{"formula": "ordered Mg0.5Hg0.5SnO3", "sg": "No. 146", "xc": "hybrid DFT (HSE06)", "ρ [g/cm3]": 7.548, "mean distance to the closest neighbouring atom [Å]": 2.069, "cell parameter a [Å]": 5.417, "c-axis lattice parameter [Å]": 14.50, "⟨dNN⟩ (Hg site, 6-fold coordination) [Å]": 2.456}
{"formula": "W2TaS2Se2Te2", "sg": "P3m1", "xc": "r²SCAN+D3(BJ)", "ρ [g/cm3]": 8.658, "mean distance to the closest neighbouring atom [Å]": 2.586, "cell parameter a [Å]": 3.308, "c-axis lattice parameter [Å]": 20.76, "⟨dNN⟩ (Ta site, 6-fold coordination) [Å]": 2.788}
{"formula": "Ag1 Cu4 In2 Ni1", "sg": "No. 6", "xc": "DFT (r2SCAN)", "ρ [g/cm3]": 9.382, "mean distance to the closest neighbouring atom [Å]": 2.597, "cell parameter a [Å]": 5.424, "lattice constant b [Å]": 4.390, "c-axis lattice parameter [Å]": 5.468, "lattice parameter β (conventional cell) [deg]": 117.9}
{"formula": "Ru7Ge4", "sg": "Imm2", "xc": "DFT (r2SCAN)", "ρ [g/cm3]": 10.54, "mean distance to the closest neighbouring atom [Å]": 2.441, "cell parameter a [Å]": 3.952, "lattice constant b [Å]": 11.25, "c-axis lattice parameter [Å]": 7.069, "average distance from the Ru site to its first coordination shell [Å]": 2.770}
{"formula": "monteponite (cadmium monoxide)", "case": "-0.8% biaxial strain in the (001) plane", "xc": "DFT (r2SCAN)", "ρ [g/cm3]": 8.153, "mean distance to the closest neighbouring atom [Å]": 2.343, "shortest O–neighbor distance in the first coordination shell [Å]": 2.343, "maximum first-shell bond length around oxygen [Å]": 2.382, "perpendicular strain ε⊥ along the (001) normal [%]": 0.819, "lab value": "unstrained CdO (Fm-3m): density = 8.15 g/cm³ (293 K, crystalline)"}
{"formula": "C1 In2 Sc2", "sg": "No. 166", "xc": "DFT (r2SCAN)", "ρ [g/cm3]": 5.451, "mean distance to the closest neighbouring atom [Å]": 2.503, "cell parameter a [Å]": 3.360, "c-axis lattice parameter [Å]": 30.99, "⟨dNN⟩ (Sc site, 3-fold coordination) [Å]": 2.287}
{"formula": "Ge1 S4 Zn3", "sg": "No. 25", "xc": "DFT (r2SCAN)", "ρ [g/cm3]": 3.841, "mean distance to the closest neighbouring atom [Å]": 2.363, "cell parameter a [Å]": 3.834, "lattice constant b [Å]": 8.079, "c-axis lattice parameter [Å]": 5.541, "⟨dNN⟩ (Zn site, 4-fold coordination) [Å]": 2.348}
{"formula": "RhGa2", "sg": "Fm-3m", "xc": "DFT (r2SCAN)", "ρ [g/cm3]": 8.047, "mean distance to the closest neighbouring atom [Å]": 2.532, "cell parameter a [Å]": 5.849, "⟨dNN⟩ (Ga site, 4-fold coordination) [Å]": 2.532}
{"formula": "A15 Fe", "sg": "Pm-3n", "xc": "DFT (r2SCAN)", "ρ [g/cm3]": 7.751, "mean distance to the closest neighbouring atom [Å]": 2.355, "cell parameter a [Å]": 4.574, "average distance from the Fe site to its first coordination shell [Å]": 2.636, "lab value": "Fe (bcc, Im-3m): density = 7.9 g/cm³ (298 K)"}
{"formula": "Hf4 Ti1 V1", "sg": "No. 38", "xc": "DFT (r2SCAN)", "ρ [g/cm3]": 11.04, "mean distance to the closest neighbouring atom [Å]": 2.876, "cell parameter a [Å]": 3.315, "lattice constant b [Å]": 4.875, "c-axis lattice parameter [Å]": 15.12, "⟨dNN⟩ (V site, 8-fold coordination) [Å]": 2.861}
{"formula": "Al1 Mg3 Pt4", "sg": "No. 139", "xc": "DFT (r2SCAN)", "ρ [g/cm3]": 12.08, "mean distance to the closest neighbouring atom [Å]": 2.687, "cell parameter a [Å]": 4.148, "c-axis lattice parameter [Å]": 14.06, "⟨dNN⟩ (Mg site, 12-fold coordination) [Å]": 2.804}
{"formula": "Mg1 Pb1 Se6 Sn4", "sg": "No. 12", "xc": "DFT (r2SCAN)", "ρ [g/cm3]": 6.069, "mean distance to the closest neighbouring atom [Å]": 2.848, "cell parameter a [Å]": 7.378, "lattice constant b [Å]": 12.57, "c-axis lattice parameter [Å]": 7.355, "lattice parameter β (conventional cell) [deg]": 108.8}
{"formula": "Ge1 La4 P2 Se1", "sg": "No. 65", "xc": "DFT (r2SCAN)", "ρ [g/cm3]": 5.518, "mean distance to the closest neighbouring atom [Å]": 3.049}
{"formula": "Mo1 Se3 Te1 Zr1", "sg": "No. 6", "xc": "r²SCAN+rVV10", "ρ [g/cm3]": 6.383, "mean distance to the closest neighbouring atom [Å]": 2.619, "cell parameter a [Å]": 6.219, "lattice constant b [Å]": 3.577, "c-axis lattice parameter [Å]": 6.453, "lattice parameter β (conventional cell) [deg]": 90.05}
{"formula": "PbHg2ZnTe4", "sg": "R3m", "xc": "hybrid DFT (HSE06)", "ρ [g/cm3]": 6.754, "mean distance to the closest neighbouring atom [Å]": 2.821, "cell parameter a [Å]": 4.570, "c-axis lattice parameter [Å]": 48.29, "average distance from the Te site to its first coordination shell [Å]": 2.851}
{"formula": "Bi1 Mn3", "sg": "No. 63", "xc": "DFT (r2SCAN)", "ρ [g/cm3]": 7.966, "mean distance to the closest neighbouring atom [Å]": 2.813, "cell parameter a [Å]": 4.167, "lattice constant b [Å]": 17.93, "c-axis lattice parameter [Å]": 4.171, "⟨dNN⟩ (Bi site, 9-fold coordination) [Å]": 2.982}
{"formula": "Ca1 Ge1 Hf1 O7 Si1", "sg": "No. 1", "xc": "hybrid DFT (HSE06)", "ρ [g/cm3]": 5.082, "mean distance to the closest neighbouring atom [Å]": 1.762, "cell parameter a [Å]": 4.770, "lattice constant b [Å]": 5.564, "c-axis lattice parameter [Å]": 5.561, "⟨dNN⟩ (Hf site, 6-fold coordination) [Å]": 2.073}
{"formula": "Ac1 Na1 Pb2 S4", "sg": "No. 22", "xc": "hybrid DFT (HSE06)", "ρ [g/cm3]": 6.170, "mean distance to the closest neighbouring atom [Å]": 2.963}
{"formula": "N5 Sc4 Zr1", "sg": "No. 87", "xc": "DFT (r2SCAN)", "ρ [g/cm3]": 4.930, "mean distance to the closest neighbouring atom [Å]": 2.246, "cell parameter a [Å]": 7.137, "c-axis lattice parameter [Å]": 4.510, "⟨dNN⟩ (Sc site, 6-fold coordination) [Å]": 2.258}
{"formula": "Mg2Cd2ZnS5", "sg": "P1", "case": "P1 order with 50% unlike pairs", "xc": "hybrid DFT (HSE06)", "ρ [g/cm3]": 3.579, "mean distance to the closest neighbouring atom [Å]": 2.427, "cell parameter a [Å]": 6.962, "lattice constant b [Å]": 8.079, "c-axis lattice parameter [Å]": 9.015}
{"formula": "SrCuMnGe2", "sg": "F222", "case": "F222 order", "xc": "DFT (PBEsol)", "remark": "not the ground state", "ρ [g/cm3]": 6.358, "mean distance to the closest neighbouring atom [Å]": 2.583, "cell parameter a [Å]": 5.901, "lattice constant b [Å]": 10.48, "c-axis lattice parameter [Å]": 17.80}
{"formula": "P3 Sc2 Ti1", "sg": "No. 164", "xc": "DFT (r2SCAN)", "ρ [g/cm3]": 3.631, "mean distance to the closest neighbouring atom [Å]": 2.582, "cell parameter a [Å]": 3.669, "c-axis lattice parameter [Å]": 9.048, "⟨dNN⟩ (P site, 6-fold coordination) [Å]": 2.601}
{"formula": "H4 Pd1 Sr2", "sg": "No. 139", "xc": "DFT (r2SCAN)", "ρ [g/cm3]": 4.522, "mean distance to the closest neighbouring atom [Å]": 2.092, "cell parameter a [Å]": 3.817, "c-axis lattice parameter [Å]": 14.40, "⟨dNN⟩ (Sr site, 8-fold coordination) [Å]": 2.576}
{"formula": "Ga5 N2 P1 Sb2", "sg": "No. 160", "case": "at 10 GPa", "xc": "DFT (r2SCAN)", "ρ [g/cm3]": 6.522, "mean distance to the closest neighbouring atom [Å]": 2.194, "shortest P–neighbor distance in the first coordination shell [Å]": 2.299, "maximum first-shell bond length around phosphorus [Å]": 2.458, "relative volume variation [%]": -15.50}
{"formula": "Ge1 Ir1 Mn1 Zr1", "sg": "No. 216", "xc": "DFT (r2SCAN)", "ρ [g/cm3]": 11.49, "mean distance to the closest neighbouring atom [Å]": 2.682, "cell parameter a [Å]": 6.194, "⟨dNN⟩ (Zr site, 8-fold coordination) [Å]": 2.682}
{"formula": "Nb5Te2", "sg": "I4/mmm", "xc": "r²SCAN+D3(BJ)", "ρ [g/cm3]": 8.195, "mean distance to the closest neighbouring atom [Å]": 2.866, "cell parameter a [Å]": 3.441, "c-axis lattice parameter [Å]": 24.63, "average distance from the Nb site to its first coordination shell [Å]": 3.072}
{"formula": "Br8 C8 O2 Te2", "sg": "No. 2", "xc": "HSE06+D3", "ρ [g/cm3]": 3.351, "mean distance to the closest neighbouring atom [Å]": 1.684, "cell parameter a [Å]": 6.168, "lattice constant b [Å]": 6.346, "c-axis lattice parameter [Å]": 14.47, "average distance from the Br site to its first coordination shell [Å]": 1.919}
{"formula": "copper iron tin sulphide", "sg": "No. 42", "xc": "DFT (PBEsol)", "ρ [g/cm3]": 4.692, "mean distance to the closest neighbouring atom [Å]": 2.279, "cell parameter a [Å]": 7.603, "lattice constant b [Å]": 7.613, "c-axis lattice parameter [Å]": 10.52, "⟨dNN⟩ (Cu site, 4-fold coordination) [Å]": 2.271, "lab value": "Cu2FeSnS4 (stannite, I-42m): density = 4.4 g/cm³ (mineral specific gravity)"}
{"formula": "Mg4RuCu3", "sg": "P4/mmm", "xc": "DFT (r2SCAN)", "ρ [g/cm3]": 5.379, "mean distance to the closest neighbouring atom [Å]": 2.686, "cell parameter a [Å]": 4.414, "c-axis lattice parameter [Å]": 6.162, "⟨dNN⟩ (Ru site, 8-fold coordination) [Å]": 2.681}
{"formula": "LiCu8", "sg": "I4/mmm", "xc": "DFT (r2SCAN)", "ρ [g/cm3]": 8.286, "mean distance to the closest neighbouring atom [Å]": 2.520, "cell parameter a [Å]": 7.579, "c-axis lattice parameter [Å]": 3.595, "⟨dNN⟩ (Li site, 12-fold coordination) [Å]": 2.538}
{"formula": "WCo12", "sg": "Im-3", "xc": "DFT (PBEsol)", "ρ [g/cm3]": 10.21, "mean distance to the closest neighbouring atom [Å]": 2.384, "cell parameter a [Å]": 6.619, "⟨dNN⟩ (Co site, 11-fold coordination) [Å]": 2.481}
{"formula": "Ca2 Eu1 Sn4", "sg": "No. 71", "xc": "DFT (PBEsol)", "ρ [g/cm3]": 5.674, "mean distance to the closest neighbouring atom [Å]": 3.041, "cell parameter a [Å]": 4.393, "lattice constant b [Å]": 4.626, "c-axis lattice parameter [Å]": 20.36, "⟨dNN⟩ (Eu site, 8-fold coordination) [Å]": 3.492}